Simulation summary

| Crystal | Case | Theory | Remark | Result |
|---|---|---|---|---|
| C_O-H complex near the a-SiO2/a-InGaZnO4 interface | 2.2 Å into the a-InGaZnO4 from interface 2 | HSE06 | one site in one model | integrated spin density in charge state +3 0.00 μB |
| near-interface H-decorated B_C defect in the polar-face SiO2/4H-SiC stack | d = 3.8 Å into 4H-SiC, interface 1: SiO2/Si-face 4H-SiC(0001) | HSE06 | one site in one model; the passivant doesn't stay bonded at the defect | integrated spin density in charge state -2 0.00 μB |
| As dangling bond (backed by one Al, one Ga and one In) with added Br near the interface of Al2O3 on As-terminated In0.5Ga0.5As(001) | 0.8 Å from interface 2 on the In0.5Ga0.5As side, bottom As-terminated In0.5Ga0.5As(001) surface in contact with Al2O3 | HSE06 | one site in one model; the passivant also bonds to other atoms | integrated spin density in charge state 0 0.00 μB; shortest interatomic distance from the Br atom to a bonded neighbour, As, charge state 0 2.432 Å; IAO partial charge on Br (charge state 0) -0.04 e |
| Ge on Si's site near the interface of SiO2 on Si0.75Ge0.25(110) strained to Si | layer: amorphous SiO2, distance from interface 1: 2.0 Å, bonded atoms: 4 O | HSE06 | one site in one model | integrated spin density in charge state 0 0.00 μB; shortest interatomic distance from the Ge atom to a bonded neighbour, O, charge state 0 1.767 Å; IAO partial charge on Ge (charge state 0) 1.22 e |
| In_As close to the HfO2–InAs(001) interface, InAs In-terminated | 5.0 Å into the InAs from interface 2, the lower cation-terminated (001) face of InAs against HfO2, at a site bonded to 4 In | HSE06 | one site in one model | integrated spin density in charge state +3 1 μB; shortest interatomic distance from the In atom to a bonded neighbour, As, charge state +3 2.775 Å; IAO partial charge on In (charge state +3) 0.15 e; largest Hirshfeld-projected spin on any one atom, an In atom, charge state +3 0.21 μB |
| V_N–F complex near the Al2SiO5/GaN(0001) interface | distance from interface 2 0.8 Å, within GaN, (000-1) N-face in contact with Al2SiO5 | HSE06 | one site in one model | integrated spin density in charge state +1 1 μB; shortest interatomic distance from the F atom to a bonded neighbour, Si, charge state +1 1.656 Å; IAO partial charge on F (charge state +1) -0.47 e; largest Hirshfeld-projected spin on any one atom, an Ga atom, charge state +1 0.23 μB |
| W_ad on free-standing ML 2H-WS2 at 4% tensile biaxial strain | - | HSE06 | the same atoms are lower as another defect; such sites, shapes and spins missed their lab check | total spin magnetisation (q = +1) 1 μB; total spin magnetisation (q = 0) 0.0 μB; total spin magnetisation (q = -1) 1 μB |
| N-decorated V_O near the interface between the (100) face of orthorhombic HfO2 and amorphous SiO2 | 0.3 Å from interface 1, on the orthorhombic HfO2 side | HSE06 | one site in one model | integrated spin density in charge state +2 1 μB; shortest interatomic distance from the N atom to a bonded neighbour, O, charge state +2 1.332 Å; IAO partial charge on N (charge state +2) -0.34 e; largest Hirshfeld-projected spin on any one atom, an N atom, charge state +2 0.56 μB |